formula; symmetry; system; functional; remark; surface energy [J/m²]
monoclinic Nb-Cu-Au-In compound NbCu2Au15In2; Pm; (10-1) slab; DFT-r2SCAN; -; 0.92
cubic Mg2Ti6C7 (magnesium titanium carbide); Fm-3m; (111) slab; DFT-r2SCAN; -; 0.64
hexagonal Ge1 N2 Sc1 Ti2; P63/mmc; (20-21) slab; DFT-r2SCAN; -; 1.63
B2 RuAl; -; (310) slab; DFT-PBEsol; -; 2.82
orthorhombic V-Ni-Pt compound VNiPt; Imm2; (015) slab, spin-restricted; DFT-r2SCAN; -; 2.72
triclinic As23 Ga16 Sb1 Sn3 Zn5; P1; (001) slab; DFT-r2SCAN; -; 0.64
tetragonal LaRh2P2 (lanthanum rhodium phosphide); P4/nmm; (103) slab; DFT-r2SCAN; -; 1.14
trigonal W35C37 (tungsten carbide); P3m1; (01-11) slab; DFT-r2SCAN; -; 3.62
rhombohedral Ti-V-Mn-Co compound Ti2V2Mn3Co; R-3m; (11-20) slab; DFT-r2SCAN; -; 2.10
CuAu-I ordered InGaAs2; P-4m2; (001) surface; r2SCAN+rVV10; -; 0.90
rhombohedral Cd1 P2 S2 Ta3; R-3m; (0001) slab; DFT-r2SCAN; -; 0.24
Tl3CdCl5; C2/m; (10-1) surface; r2SCAN+rVV10; -; 0.18
Sr4In2N; I41/amd; (102) surface; DFT-r2SCAN; perhaps lowered by a distortion; 0.70
cubic O2 Po1; Fm-3m; (211) slab; r2SCAN+rVV10; perhaps lowered by a distortion; 0.84
monoclinic La-Pt-Au-Sn compound LaPtAuSn2; P21/m; (011) slab; DFT-r2SCAN; -; 1.01
tetragonal As4 Be1 Cd1 Si2; I-4; (103) slab; DFT-r2SCAN; may be polar; 0.81
Hf2Ga2N; P63/mmc; (10-12) surface; DFT-r2SCAN; perhaps lowered by a distortion; 1.51
trigonal Ca1 Hf1 Li2 Mg2 N4; P-3m1; (0001) slab; r2SCAN+rVV10; may be polar; 0.76
InAlAs2; Pna21; (010) surface; r2SCAN+rVV10; -; 0.75
Y4In2Se7; C2/m; (111) surface; r2SCAN+rVV10; -; 0.73
orthorhombic Li-Ni-Sn compound LiNiSn; Pmmn; (011) slab, spin-restricted; DFT-r2SCAN; -; 0.65
monoclinic V-Ru-Ir compound VRu2Ir2; C2/c; (51-2) slab; DFT-r2SCAN; -; 2.90
monoclinic Cs2 Hf1 O12 Te1 W2; C2/m; (112) slab; DFT-r2SCAN; -; 1.00
triclinic LiZn3InS5 (lithium zinc indium sulfide); P1; (121) slab; DFT-r2SCAN; -; 0.65
orthorhombic LiTiTa3N5 (lithium titanium tantalum nitride); Pmm2; (012) slab; DFT-r2SCAN; -; 2.38
monoclinic LaTaO4; -; (012) slab; DFT-r2SCAN; -; 0.93
tetragonal Ru2Al2Si (ruthenium aluminum silicide); I4/mmm; (105) slab; DFT-r2SCAN; -; 1.80
triclinic Zn2Sn3Ta2O13 (zinc tin tantalum oxide); P-1; (12-1) slab; DFT-r2SCAN; perhaps lowered by a distortion; 1.20
triclinic B4 Bi3 Br5; P1; (100) slab; r2SCAN+rVV10; perhaps lowered by a distortion; 0.36
rhombohedral Eu3Sc4O9 (europium scandium oxide); R3; (0001) slab; DFT-r2SCAN; may be polar; 1.25
orthorhombic Ag1 Bi2 O6 P1; Pna21; (110) slab; r2SCAN+rVV10; -; 0.61
Sm2Mg2NiCuBi4; P3m1; (10-16) surface; r2SCAN+rVV10; -; 0.83